Q: What does transition-state theory on rev-vdW-DF2//r2SCAN+rVV10 give for the reaction NiCp2 → C10H9Ni* + H* (by C-H scission, with the H going to the surface's N; NiCp2 = bis(cyclopentadienyl)nickel) on TiN (100), bare (in-plane cell area 1.16 nm², pressure of the gas 10 Pa) (remark: this method missed its lab check on sticking probabilities; a higher saddle may lie on the way; a lower path may exist; the adsorbed molecule has a nearly broken bond; with estimated vibrations)?
A: The log10 of the rate constant of the reaction from the adsorbed state in s⁻¹ (250 °C) is -1.6.

Q: What does optB88-vdW//r2SCAN+rVV10 give for the reaction O-H* + Hf(NMe2)4 → O-Hf(NMe2)3* + HNMe2 (Hf(NMe2)4 = tetrakis(dimethylamido)hafnium) at a full inhibitor layer of CF3C2H4SH (bound by CF3C2H4SH + OH* → C3H4SF3* + H2O; 3.3 per nm²) on non-crystalline HfO$_{2}$ with 6.7 surface OH groups per square nanometer (slab cell with a surface area of 1.19 nm²) (remark: not checked against measurements; one patch of a glass that a learned potential made)?
A: The reaction energy (from the separated reactants to the adsorbed products) is -0.69 eV.

Task: estimate the transition-state theory on r2SCAN+rVV10 result for the reaction Ru(tmm)(CO)3 → Ru(tmm)(CO)2* + CO (Ru(tmm)(CO)3 = tricarbonyl(trimethylenemethane)ruthenium) on Si(100)-(2×1):Cl with one Cl per dimer atom (in-plane cell area 1.18 nm², pressure of the gas 10 Pa) (remark: not checked against measurements).
Answer: Arrhenius activation energy of desorption of the gaseous product (250 °C) 0.05 eV, log10 of the prefactor of desorption of the gaseous product in s⁻¹ (250 °C) 13.3 and log10 of the rate constant of desorption of the gaseous product in s⁻¹ (250 °C) 12.8

Q: What does transition-state theory on optB88-vdW//r2SCAN+rVV10 give for the reaction [C6H5N]H* + Hf(OiPr)4 → [C6H5N]Hf(OiPr)3* + iPrOH (Hf(OiPr)4 = tetraisopropoxohafnium) at a full inhibitor layer of aniline (bound by aniline → C6H6N* + ½ H2; 2.7 per nm²) on bare W(110) (1.48 nm² cell, gas at 10 Pa) (remark: not checked against measurements; an unconfirmed saddle; with estimated vibrations)?
A: The Arrhenius activation energy of the reaction from the adsorbed state (250 °C) is 0.92 eV, the log10 of the rate constant of the reaction from the adsorbed state in s⁻¹ (250 °C) is 1.5, the log10 of the reverse rate constant in s⁻¹ (250 °C) is 6.8 and the log10 of the reaction probability per collision (250 °C) is -4.2.

Q: What does transition-state theory on optB88-vdW//r2SCAN+rVV10 give for tricarbonyl(trimethylenemethane)ruthenium adsorbed on a full inhibitor layer of benzenethiol (bound by PhSH → C6H5S* + ½ H2; 1.9 per nm²) on bare Ru(0001) (1.57 nm² cell) (remark: not checked against measurements; with estimated vibrations)?
A: The Arrhenius activation energy of molecular desorption (250 °C) is 0.57 eV, the log10 of the rate constant of molecular desorption in s⁻¹ (150 °C) is 10.7, the log10 of the rate constant of molecular desorption in s⁻¹ (250 °C) is 12.0 and the log10 of the rate constant of molecular desorption in s⁻¹ (350 °C) is 12.9.

Q: What does HSE06-D3(BJ)//r2SCAN+rVV10 give for the reaction [C6H5O]* + Ru(tmm)(CO)3 → [C6H5O]Ru(tmm)(CO)2* + CO (Ru(tmm)(CO)3 = tricarbonyl(trimethylenemethane)ruthenium) at a full inhibitor layer of phenol (bound by phenol + OH* → C6H5O* + H2O; 4.1 per nm²), less one molecule per cell, on non-crystalline SiO$_{2}$ with 4.1 surface OH groups per square nanometer (slab cell with a surface area of 1.45 nm²) (remark: not checked against measurements; from a constrained structure, not a true saddle; one patch of a glass that a learned potential made; the slab has a lower form)?
A: The transition-state energy (relative to the separated reactants) is 1.95 eV and the activation barrier (from the adsorbed state) is 2.62 eV.

Task: estimate the r2SCAN+rVV10 result for bis(cyclopentadienyl)cobalt adsorbed on clean Mo(110) (slab cell with a surface area of 1.12 nm²) (remark: crowded by its periodic images; the adsorbed molecule has a nearly broken bond).
Answer: change in the cell's dipole moment on adsorption (positive if its positive end points outward) 0.63 e Å, change in work function on adsorption -1.06 eV, zero-point correction to the adsorption energy -0.15 eV and harmonic entropy of adsorption (250 °C, 1 bar) -233 J/(mol K)

Q: What does transition-state theory on r2SCAN+rVV10 give for the reaction Ru(tmm)(CO)3 → Ru(tmm)(CO)2* + CO* (Ru(tmm)(CO)3 = tricarbonyl(trimethylenemethane)ruthenium) at a full inhibitor layer of butanethiol (bound by BuSH → C4H9S* + H*; 2.5 per nm²) on TiC (100), bare (in-plane cell area 1.21 nm², pressure of the gas 10 Pa) (remark: not checked against measurements; an unconfirmed saddle; the product can fall back, so it assumes a further step that takes 1 s; with estimated vibrations)?
A: The log10 of the net rate per site in s⁻¹, ignoring competing reactions (150 °C) is -10.1, the log10 of the net rate per site in s⁻¹, ignoring competing reactions (250 °C) is -11.1 and the log10 of the net rate per site in s⁻¹, ignoring competing reactions (350 °C) is -11.7.

Task: estimate the transition-state theory on optB88-vdW//r2SCAN+rVV10 result for the reaction [C2H4S2]H* + Ru(EtCp)2 → [C2H4S2]Ru(EtCp)* + EtCpH (Ru(EtCp)2 = bis(ethylcyclopentadienyl)ruthenium) at a full inhibitor layer of 1,2-ethanedithiol (bound by ethanedithiol → C2H5S2* + ½ H2; 6.1 per nm²), less one molecule per cell, on clean Cu(111) (in-plane cell area 1.48 nm², pressure of the gas 10 Pa) (remark: not checked against measurements; a higher saddle may lie on the way; an unconfirmed saddle; the reference layer relaxed to a lower form; with estimated vibrations).
Answer: Arrhenius activation energy of the reaction from the adsorbed state (250 °C) 1.11 eV, log10 of the rate constant of the reaction from the adsorbed state in s⁻¹ (250 °C) 3.2, log10 of the reverse rate constant in s⁻¹ (250 °C) 3.1 and log10 of the forward rate per site in s⁻¹, ignoring the reverse reaction (250 °C) -1.9

Q: What does r2SCAN+rVV10 give for the reaction O-H* + MoCl5 → O-MoCl4* + HCl at a full inhibitor layer of benzoic acid (bound by PhCOOH + OH* → C7H5O2* + H2O; 4.5 per nm²), less one molecule per cell, on non-crystalline Al$_{2}$O$_{3}$ with 7.2 surface OH groups per square nanometer (slab cell with a surface area of 1.11 nm²) (remark: not checked against measurements; one patch of a glass that a learned potential made; other bonds change too; the slab has a lower form)?
A: The reaction energy (from the separated reactants to the adsorbed products) is -1.04 eV and the reaction energy (from the separated reactants to the separated products) is -0.94 eV.